{"formula": "orthorhombic MgCdZnHgSe4", "sg": "Pmm2, orthorhombic", "case": "1 + 1 superlattice", "xc": "DFT-HSE06", "cell volume per atom [Å^3/atom]": 26.9}
{"formula": "orthorhombic NbRuO4", "sg": "Cmmm, orthorhombic", "case": "1 + 1 superlattice", "xc": "DFT (LDA)", "cell volume per atom [Å^3/atom]": 10.8}
{"formula": "HfNbS2Te2", "sg": "P3m1", "xc": "DFT (LDA)", "heat of formation [eV per atom]": -1.00}
{"formula": "rhombohedral potassium niobate", "experiment": "KNbO3 (Amm2): refractive index = 2.33 (at 633 nm)", "xc": "WC", "absorption edge at α = 10 μm⁻¹ [eV]": 3.411, "R at 589 nm [%]": 17.40, "optical constant n at 589 nm": 2.431, "extinction coefficient at 589 nm": 0.000, "optical constant n at 193 nm": 1.204, "extinction coefficient at 193 nm": 0.398}
{"formula": "monoclinic Co2V2Se3S3", "sg": "Pm, monoclinic", "case": "1 + 1 superlattice", "xc": "DFT-r2SCAN", "cell volume per atom [Å^3/atom]": 16.3}
{"formula": "tetragonal AuAg2S2", "sg": "I4/mmm, tetragonal", "xc": "DFT-PBEsol", "mean density of states in a window of roughly ±0.4 eV centred on EF [states/eV per atom]": 0.203}
{"formula": "trigonal vanadium ditelluride (VTe2)", "sg": "P-3m1, trigonal", "xc": "PBEsol+DMFT", "max. long-lived d moment (PM state) [μB]": 1.230, "max. instantaneous d moment [μB]": 2.208, "QP mass enhancement": 2.218}
{"formula": "rhombohedral Sr3Pb3Sn2O2", "sg": "R-3m, rhombohedral", "case": "2 + 2 superlattice", "xc": "HISS", "mean density of states in a window of roughly ±0.4 eV centred on EF [states/eV per atom]": 0.223}
{"formula": "rhombohedral SmScAs2", "sg": "R-3m, rhombohedral", "xc": "DFT-r2SCAN", "mean density of states in a window of roughly ±0.4 eV centred on EF [states/eV per atom]": 0.707, "spin polarisation near the Fermi level [%]": 69.11, "largest on-site spin moment [μB]": 5.112}
{"formula": "CuAu-type copper indium diselenide", "experiment": "CuInSe2 (chalcopyrite, I-42d): bulk modulus = 62 GPa", "xc": "DFT-r2SCAN", "incompressibility [GPa]": 62}
{"formula": "MnCoNi2", "sg": "P4/mmm", "xc": "DFT-PBEsol", "cell volume per atom [Å^3/atom]": 10.6}
{"formula": "tetragonal TiCo3", "sg": "I4/mmm, tetragonal", "xc": "DFT-PBEsol", "ρ [g/cm3]": 8.418, "unit cell dimension a [Å]": 3.537, "mean bond length at the Ti site for 12-fold coordination [Å]": 2.503}
{"formula": "orthorhombic NbW3", "sg": "Immm, orthorhombic", "xc": "DFT-PBEsol", "cell volume per atom [Å^3/atom]": 16.1}
{"formula": "rhombohedral LaNiCu2", "sg": "R3m, rhombohedral", "xc": "RPA@r²SCAN", "heat of formation [eV per atom]": -0.17}
{"formula": "chromium sulfide chloride (CrSCl)", "case": "two-dimensional crystal, two layers, turned 180°, Cl over Cr", "xc": "TM", "largest on-site spin moment [μB]": 2.969}
{"formula": "MgPtAl", "sg": "P63/mmc", "xc": "HSE12", "mean density of states in a window of roughly ±0.4 eV centred on EF [states/eV per atom]": 0.240}